Simulation summary

Calculations on an O atom (bonded to 2 In and 2 Ga at 1.85 to 2.23 Å) in amorphous 1:1:2 indium-gallium-zinc oxide (non-defective cell, melt-quench realization 6) with HSE06 on r2SCAN geometries (remark: such values missed their lab check; a learned potential made the glass) yield a quadrupole coupling C_Q of ¹⁷O of -1.25 MHz.
With harmonic transition-state theory on rev-vdW-DF2, we obtain for the formation of AlI* and acac* from Al(acac)I* on the Al/Rh-terminated (110) face of RhAl (acac: acetylacetonate) (remark: this method missed its lab check on barriers) a log10 of the backward rate constant in s⁻¹ (300 °C, per site at unit coverages) of 9.1.
With r2SCAN + transition-state theory with a kT/h prefactor, we obtain for V_O near the a-SiO$_{2}$/a-InGaZnO$_{4}$ interface (2.2 Å into the amorphous InGaZnO4 from interface 2, total charge 0, reaction: the O vacancy + H2 → 2 H on its cations) (remark: one path at one site in one model; an end point may not be fully relaxed; the products have a lower arrangement; not checked against measurements) a log10 of the zero-point-corrected reverse rate per second (at 125 °C) of -1.1 and a log10 of the zero-point-corrected reverse rate per second (at 400 °C) of 4.8.
With RPBE//r2SCAN+rVV10, we obtain for the reaction SiH4(g) + Cl* → SiH3* + HCl(g) (exchange with a surface group; the two bonds swap partners) at a surface Ge atom next to Ge on (2×1) phase of Cl-covered Si(001) (in-plane supercell area 2.36 nm²) (remark: not checked against measurements; includes a rearrangement after desorption; other bonds change too) an overall barrier (largest rise from any state to a later one, desorption included) of 2.33 eV.
With r2SCAN ΔSCF on r2SCAN+rVV10 geometries, we obtain for a Cl atom (in Cl3Zr; bonded to Zr, and to Hf of the surface; Cl-Zr 2.61 Å, Cl-surface Hf 2.71 Å) of the adsorbed product of the step O-H* + ZrCl4 → O-ZrCl3* + HCl on OH-terminated m-HfO$_{2}$($\bar{1}$11) (terminal OH: 2.3 nm⁻², bridging OH: 2.3 nm⁻²) (at a coverage of 0.76/nm²) (remark: not checked against measurements; the product may have lower forms) a core-level Cl 2p3/2 binding-energy shift (relative to Cl bonded to Zr in gaseous ZrCl4) of -2.50 eV, an initial-state part of the Cl 2p3/2 shift (relative to Cl bonded to Zr in gaseous ZrCl4) of -1.36 eV and a final-state (screening) part of the Cl 2p3/2 shift (relative to Cl bonded to Zr in gaseous ZrCl4) of -1.14 eV.
With r2SCAN-D4//ωB97X-D3(BJ), we obtain for gaseous W(PH3) (name: (phosphine)tungsten) (remark: a ground state's spin is unsure; the neutral has a lower form) an electronic energy of the septet relative to the quintet of -0.36 eV.
Calculations on Dy-substituted polar orthorhombic ZrO$_{2}$ with Dy on 6.25% of cation sites and 1.56% of the O sites vacant to compensate it (unstressed, one Zr$_{30}$Dy$_{2}$O$_{63}$ special quasi-random structure, single-domain, long axis labelled 1, positive 3 along the polarization relative to the fluorite parent phase) with DFT-PBEsol (remark: not checked against measurements) yield an elastic constant C44 of 76 GPa, an elastic constant C55 of 72 GPa and an elastic constant C66 of 106 GPa.
Calculations on the reaction Ru(Me-amd)(CO)2* → Ru(CO)2* + Me-amd* on Ru/Si-terminated CsCl-type RuSi(110) (Me-amd: N,N'-dimethylacetamidinate) with RPBE//rev-vdW-DF2 (remark: this method puts whole depositions too far uphill) yield a reaction energy (each species adsorbed separately) of -0.06 eV.